Computed values

* Sc₂Tl₂C (P-3m1): GGA-PBEsol enthalpy of formation -0.5 eV per atom
* Ba₂Y₅Mg₆ (I4/mmm): GGA-PBEsol enthalpy of formation -0.1 eV per atom
* TaSb₂ (C2/m): GGA-PBE enthalpy of formation -0.1 eV per atom
* KInO2 (R-3m): optB86b-vdW enthalpy of formation -1.8 eV per atom
* CdPo (P4₂/mnm): r2SCAN meta-GGA enthalpy of formation -0.3 eV per atom
* Ti₂₀Al₁₂N₁₃ (P3m1): r2SCAN meta-GGA enthalpy of formation -1.3 eV per atom
* fluorite-type SrCl₂ (Fm-3m): r2SCAN meta-GGA enthalpy of formation -2.9 eV per atom; vs experimental value: formation enthalpy -833.85 kJ/mol (298.15 K)
* Li2AuSb (R3m): r2SCAN+rVV10 enthalpy of formation -0.5 eV per atom
* LiBe₂AlS₄ (I-4): r2SCAN meta-GGA enthalpy of formation -1.3 eV per atom
* Ta₃MoNi₄Si₄ (Pm): r2SCAN meta-GGA enthalpy of formation -0.7 eV per atom
* Dy₂Ge₂O₇ (P2₁/c): r2SCAN meta-GGA enthalpy of formation -2.8 eV per atom
* Na24BeTe7F12 (P-43m): r2SCAN meta-GGA enthalpy of formation -2.1 eV per atom
* La₂Ni₂I (P-6m2): GGA-PBEsol enthalpy of formation -0.7 eV per atom
* Nd₂TiO₂S₃ (C2/m): r2SCAN meta-GGA enthalpy of formation -2.7 eV per atom
* BaCuP (P-6m2): r2SCAN meta-GGA enthalpy of formation -0.9 eV per atom
* cubic BaCl₂: r2SCAN meta-GGA enthalpy of formation -3.0 eV per atom; vs experimental value: BaCl2 (α, Pnma): formation enthalpy -858.6 kJ/mol (298.15 K, solution calorimetry)
* KLiHfTe₃ (Cmcm): r2SCAN meta-GGA enthalpy of formation -1.1 eV per atom
* LiPdCuAs (F-43m): r2SCAN meta-GGA enthalpy of formation -0.3 eV per atom
* AcRu2Ge2 (I4/mmm): r2SCAN meta-GGA enthalpy of formation -0.7 eV per atom
* RbCa2Ta3O10 (P4/mmm): HSE06 hybrid DFT enthalpy of formation -3.0 eV per atom
* Hf2In3C (P-3m1): r2SCAN+rVV10 enthalpy of formation -0.5 eV per atom
* K2Ca(TeO3)2 (R-3m): r2SCAN meta-GGA enthalpy of formation -1.8 eV per atom
* NaLaSiO₄ (Pnma): r2SCAN meta-GGA enthalpy of formation -3.2 eV per atom
* Rb2HfBr6 (P-3m1): r2SCAN+rVV10 enthalpy of formation -1.8 eV per atom
* SrNi₂Si₂ (I4/mmm): GGA-PBE enthalpy of formation -0.6 eV per atom
* RaSrSb (I4/mmm): GGA-PBEsol enthalpy of formation -0.8 eV per atom
* Ba₂AuBi (Fm-3m): r2SCAN+rVV10 enthalpy of formation -1.0 eV per atom
* KInTe₂ (I-4m2): r2SCAN+rVV10 enthalpy of formation -0.8 eV per atom
* Sc₂GeTe (P-6m2): r2SCAN+rVV10 enthalpy of formation -1.1 eV per atom
* Ca₃PbSn₂ (P4/mmm): r2SCAN meta-GGA enthalpy of formation -0.7 eV per atom
* Rb₂CaSiO₄ (Pmn2₁): GGA-PBEsol enthalpy of formation -2.5 eV per atom
* BaNdO(BO₃) (Pmc2₁): r2SCAN meta-GGA enthalpy of formation -3.2 eV per atom